First-principles data

| Compound | Symmetry | System | Method | Result |
|---|---|---|---|---|
| Al | Fm-3m | cleavage through a sheet of Co on Al sites in the (111) plane, 3.63 Co per nm² or 1 per 4 primitive cells of the plane, neutral cell, cut between atomic planes 2.30 Å apart | r²SCAN | unrelaxed separation energy at an opening displacement of 0.25 Å 0.176 J/m^2; unrelaxed separation energy at an opening displacement of 0.45 Å 0.468 J/m^2; unrelaxed separation energy at an opening displacement of 0.51 Å 0.563 J/m^2; unrelaxed separation energy at an opening displacement of 0.65 Å 0.782 J/m^2; unrelaxed separation energy at an opening displacement of 0.9 Å 1.129 J/m^2; unrelaxed separation energy at an opening displacement of 1.4 Å 1.593 J/m^2 |
| molybdenum disilicide | I4/mmm | cleavage fracture on (111) planes, C11b structure, cut between atomic planes 0.37 Å apart, with Si outermost on both sides | r²SCAN | unrelaxed separation energy at an opening displacement of 0.15 Å 0.167 J/m^2; unrelaxed separation energy at an opening displacement of 0.3 Å 0.571 J/m^2; unrelaxed separation energy at an opening displacement of 0.45 Å 1.096 J/m^2; unrelaxed separation energy at an opening displacement of 0.6 Å 1.666 J/m^2; unrelaxed separation energy at an opening displacement of 0.8 Å 2.415 J/m^2; unrelaxed separation energy at an opening displacement of 1.05 Å 3.245 J/m^2 |
| lead sulfide | Fm3̄m | cleavage fracture on (110) planes, cut between atomic planes 2.11 Å apart, with Pb and S outermost on both sides | r²SCAN | unrelaxed separation energy at an opening displacement of 0.15 Å 0.030 J/m^2; unrelaxed separation energy at an opening displacement of 0.3 Å 0.103 J/m^2; unrelaxed separation energy at an opening displacement of 0.45 Å 0.201 J/m^2; unrelaxed separation energy at an opening displacement of 0.6 Å 0.311 J/m^2; unrelaxed separation energy at an opening displacement of 0.64 Å 0.341 J/m^2; unrelaxed separation energy at an opening displacement of 0.8 Å 0.460 J/m^2 |
| copper | Fm3̄m | decohesion at a (111) layer of phosphorus atoms substituting for copper, 4.52 P per nm² or 1 per 4 primitive cells of the plane, neutral cell, cut between atomic planes 2.06 Å apart | r²SCAN | rigid separation energy in the large-separation limit 2.459 J/m^2 |
| sodium chloride | Fm3̄m | cleavage fracture on (100) planes, cut between atomic planes 2.80 Å apart, with Na and Cl outermost on both sides | r²SCAN | unrelaxed separation energy at an opening displacement of 1.4 Å 0.336 J/m^2; unrelaxed separation energy at an opening displacement of 1.9 Å 0.384 J/m^2; unrelaxed separation energy at an opening displacement of 2.6 Å 0.413 J/m^2; unrelaxed separation energy at an opening displacement of 3.6 Å 0.422 J/m^2; rigid separation energy in the large-separation limit 0.428 J/m^2 |
| lead telluride | Fm3̄m | cleavage fracture on (110) planes, cut between atomic planes 2.31 Å apart, with Pb and Te outermost on both sides | r²SCAN | unrelaxed separation energy at an opening displacement of 1.05 Å 0.460 J/m^2; unrelaxed separation energy at an opening displacement of 1.4 Å 0.608 J/m^2; unrelaxed separation energy at an opening displacement of 1.9 Å 0.754 J/m^2; unrelaxed separation energy at an opening displacement of 2.6 Å 0.864 J/m^2; unrelaxed separation energy at an opening displacement of 3.6 Å 0.924 J/m^2; rigid separation energy in the large-separation limit 0.951 J/m^2 |
| AlN | P63mc | cleavage on the (10-10) plane, wurtzite structure, cut between atomic planes 1.79 Å apart, with Al and N outermost on both sides | r²SCAN | unrelaxed separation energy at an opening displacement of 0.15 Å 0.240 J/m^2; unrelaxed separation energy at an opening displacement of 0.3 Å 0.777 J/m^2; unrelaxed separation energy at an opening displacement of 0.45 Å 1.426 J/m^2; unrelaxed separation energy at an opening displacement of 0.6 Å 2.089 J/m^2; unrelaxed separation energy at an opening displacement of 0.8 Å 2.908 J/m^2; unrelaxed separation energy at an opening displacement of 1.05 Å 3.763 J/m^2 |
| ruthenium monosilicide | Pm3̄m | cleavage fracture on (110) planes, cut between atomic planes 2.06 Å apart, with Ru and Si outermost on both sides | r²SCAN | unrelaxed separation energy at an opening displacement of 1.05 Å 2.379 J/m^2; unrelaxed separation energy at an opening displacement of 1.4 Å 2.869 J/m^2; unrelaxed separation energy at an opening displacement of 1.9 Å 3.296 J/m^2; unrelaxed separation energy at an opening displacement of 2.6 Å 3.526 J/m^2; unrelaxed separation energy at an opening displacement of 3.6 Å 3.636 J/m^2; rigid separation energy in the large-separation limit 3.679 J/m^2 |